At the DFT (PBEsol) level, a neutral N self-interstitial in hexagonal CaHf$_{3}$N$_{4}$ in P6$_{3}$/mmc (calculated in a cell of 48 atoms) shows a DOS near E$_{F}$ (about ±0.4 eV) of 0.213 states/eV per atom.

According to HSE06+D3(BJ), Sb substituting for Sn (next to 6 Se) in TaSn2SSe5 in P3m1 (1 in 8) has a DOS near E$_{F}$ (about ±0.4 eV) of 0.237 states/eV per atom.

At the DFT (PBEsol) level, a neutral vacancy on the vanadium sublattice in trigonal Hf$_{3}$VAl$_{2}$C$_{2}$ in P3m1 (calculated in a cell of 32 atoms) shows a DOS near E$_{F}$ (about ±0.4 eV) of 0.426 states/eV per atom.

According to hybrid DFT (HSE06), orthorhombic Hf$_{4}$PtAu$_{7}$Al$_{4}$ in Imm2 (dopants close together) has a DOS near E$_{F}$ (about ±0.4 eV) of 0.223 states/eV per atom.